## Li3Ni3Sn2 [R3m]
DFT (r2SCAN) results
formation energy: -0.3 eV/atom

## CoGeO3 [R-3]
r2SCAN+U results
energy above hull: 4 meV/atom
density: 6.03 g/cm³

## tetragonal Pd₄Pt₄Al [I4/mmm, No. 139]
DFT (r2SCAN) results
permittivity at 633 nm (ε1): -13
permittivity at 633 nm (ε2): 21

## rhombohedral Sc₄PdInGa₂ [R-3m, No. 166]
DFT (r2SCAN) results
formation energy: -0.7 eV/atom

## rhombohedral LaCu₂Ag [R-3m, No. 166]
DFT (r2SCAN) results
field gradient Vzz (La): -4.07 ×10²¹ V/m²
field gradient's asymmetry (La): 0.00
quadrupole coupling size (La): 20.3 MHz
highest NQR line (La): 4.35 MHz
field gradient Vzz (Cu): 7.02 ×10²¹ V/m²
field gradient's asymmetry (Cu): 0.00

## CaNpRh5P2 [P4/mmm]
DFT (r2SCAN) results
volume: 16 Å³/atom

## monoclinic SrAgScSe₃ [P2₁/m, No. 11]
hybrid DFT (HSE06) results
theoretical band gap: 1.4 eV

## monoclinic Mg₂FeTaO₆ [P2₁/m, No. 11]
r2SCAN+U results
volume: 10 Å³/atom